Compound, System, Functional, Remark, Result
"near-interface Ge dangling bond (three O neighbours) with an extra Br, GeO₂ on Ge(001)", "d_int = 3.6 Å (in a-GeO₂, from interface #2)", HISS, "one site in one model; a nearby site is lower; a lower state of another sort isn't counted; the site was built around H, so may be tight; a lower structure may be missing; not checked against measurements", "energy of the passivation reaction with respect to free Br₂ molecules, for a Fermi level at the center of the Ge bandgap (negative values exothermic) -1.72 eV; HBr passivation energy E_pass with 1/2 H₂ evolved (EF = Ev + Eg/2 of Ge, exothermic if negative) -1.16 eV"
"Si DB (back bonds: 2 Si, 1 O) + Br near the HfO₂/Si(001) interface", "0.5 Å deep in Si, interface 1, top HfO₂/Si(001) interface", HISS, "one site in one model; the site was built around H, so may be tight; a lower structure may be missing; the passivant also bonds to other atoms; not checked against measurements", "energy of the passivation reaction with respect to free Br₂ molecules, for a Fermi level at the center of the Si bandgap (negative values exothermic) -1.93 eV; HBr passivation energy E_pass with 1/2 H₂ evolved (EF = Ev + Eg/2 of Si, exothermic if negative) -1.36 eV"
"As dangling bond (backed by one Al, one Ga and one In) with added Br near the interface of Al₂O₃ on As-terminated In₀.₅Ga₀.₅As(001)", "0.8 Å deep in In₀.₅Ga₀.₅As, measured from interface 2, its As-terminated (001) bottom face adjoining Al₂O₃", HISS, "one site in one model; the defect moves or rebonds away from this site; the site was built around H, so may be tight; a lower structure may be missing; the passivant doesn't stay bonded at the defect; not checked against measurements", "reaction energy ΔE of passivation by atom exchange with Br₂ molecules, for a Fermi level in the middle of the In₀.₅Ga₀.₅As band gap (ΔE < 0 if exothermic) -1.36 eV; HBr-based passivation reaction energy with 1/2 H₂ by-product (negative if exothermic), Fermi energy at mid-gap of In₀.₅Ga₀.₅As -0.79 eV"